First-principles data

We ran rev-vdW-DF2 on the band of the bend of OH bonded to Si (mixed with the Si-O stretch of OH bonded to Si; motion of the slab's own bonds; 2 modes per cell) at the reacting site before the step O-H* + HfCl4 → O-HfCl3* + HCl on α-cristobalite SiO2(101) with 4.9 single silanols per nm² (1.6 nm² cell) (remark: not checked against measurements) and found that its absolute IR intensity A per cell (E-field perpendicular to the surface) is 22 km/mol.

We ran rev-vdW-DF2 on the band of the symmetric Si-O stretch of O bonded to two Si (mixed with the symmetric Si-C stretch of CH3 bonded to Si; one mode per cell) at the reacting site after the step O-H* + SiMe3(NMe2) → O-SiMe3* + HNMe2 on Si(111) with a full monolayer of OH groups in on-top sites (lateral cell size 1.2 nm²) (remark: not checked against measurements; an idealized termination; the product may have lower forms) and found that its absolute IR intensity A per cell (E-field perpendicular to the surface) is 0.0 km/mol.